Calculated properties

crystal	symmetry	functional	formation energy [eV per atom]
Nb4SiC2	Cmcm	r²SCAN	-0.67
AgZrO3	P2_1	r²SCAN	-2.28